At the r²SCAN level, InP (F-43m) with N on 6.25% of the P sites (1.2×10²¹ cm⁻³) (periodic array of neutral dopants, at the undoped r2SCAN+rVV10 lattice, no spin-orbit coupling) (remark: not checked against measurements) shows a number of free carriers per dopant in the host's bands of 0.00.
According to HSEsol, Ga on Si's site next to interstitial H in alpha-quartz SiO2 (space group P3221) (in its lowest form at each charge) (remark: the pair may not be bound; not checked against measurements) has a relaxation volume (charge -2, Fermi level at the valence band top) of 21.5 Å³, a relaxation volume (charge -2, Fermi level at the conduction band bottom) of -11.8 Å³, a slope of the formation energy with tensile biaxial strain in the (001) plane (charge -2, Fermi level at the valence band top) of -98 meV/%, a slope of the formation energy with tensile strain under uniaxial stress along [100] (charge -2, Fermi level at the valence band top, minimum over orientations) of -58 meV/% and a slope of the formation energy with tensile strain under uniaxial stress along [100] (charge -2, Fermi level at the valence band top, maximum over orientations) of -36 meV/%.
According to LC-ωPBE-D3(BJ)/SMD//B3LYP-D4, the aqueous cleavage of the Si-O bond of Si(CH3)2-O in the ring Si(CH3)2O(SiH2O)3 (a cluster model of a low-k organosilicate) by acid hydrolysis with H3O⁺ (3 extra explicit H2O, [etchant] = 1 M, associative pathway) (remark: this method missed its lab check; probably too high, as the hydronium must stay beside the bond) has a Gibbs energy barrier at 25 °C (largest rise from the reactants or any minimum reached first) of 101.7 kJ/mol and a log10 of the Eyring rate per bond in s⁻¹ (25 °C, 1 mol/L of etchant) of -5.0.
At the r2SCAN on HSE06 geometries level, Se on N's site in wurtzite AlN (space group P63mc) (charge 0, spin 1/2, about Cs symmetry, nucleus: Al with 4 N at 1.86 to 1.90 Å, 4.96 Å from the atom with the most spin, mean of 2 alike) shows a net spin on the atom (in its Voronoi cell) of 0.011 electrons.
According to r²SCAN, Zn2SnO4 (P4122) with Cl at 1.56% of the O positions and a dopant density of 7.7×10^20 cm^-3 (periodic array of neutral dopants, site beside 3 Zn and 1 Sn, at the undoped r2SCAN lattice, no spin-orbit coupling) (remark: the same calculation in HSE06 missed its lab check) has a computed change in the band gap on doping (between the host-like band edges) of 0.017 eV.
At the rev-vdW-DF2 level, the saddle point for S migration into the Al-terminated (110) surface of Al3Ta (1.4 S nm⁻², linking the most stable surface site with the most stable site at a depth of 2.15–5 Å) (remark: the saddle leads to a state with a displaced host atom) shows a height of S above the clean surface's top atoms of -4.17 Å, a distance from S to the nearest Al of 2.22 Å, a distance from S to the nearest Ta of 2.25 Å and a Bader charge of S of -2.02 e.
At the HSE06 on r2SCAN geometries level, a Ga atom (bonded to 4 O; 3.41 Å from the defect) at interstitial H (charge -1; as a hydroxyl; nearest metals Zn at 2.5 Å, Zn at 2.6 Å, In at 2.7 Å, In at 2.8 Å and In at 3.1 Å) in amorphous In-Ga-Zn oxide (In:Ga:Zn = 1:3:6) (remark: such values missed their lab check; a learned potential made the glass; metals trap two of the electrons, and in HSE06 such forms are almost never as stable as charge +1) shows a quadrupole coupling C_Q of ⁷¹Ga of -23.1 MHz.
At the HSE level, a complex of a barium-for-hafnium substitution and interstitial fluorine (Ba_Hf–F_i) in monoclinic HfO2 (space group P21/c, No. 14) (most favourable atomic arrangement for each defect charge) (remark: not checked against measurements) shows a relaxation volume (charge -1, Fermi level at the valence band top) of 18.5 Å³, a relaxation volume (charge -1, Fermi level at the conduction band bottom) of 18.4 Å³, a slope of the formation energy with tensile biaxial strain in the (001) plane (charge -1, Fermi level at the valence band top) of -470 meV/% and a slope of the formation energy with tensile strain under uniaxial stress along [100] (charge -1, Fermi level at the valence band top) of -126 meV/%.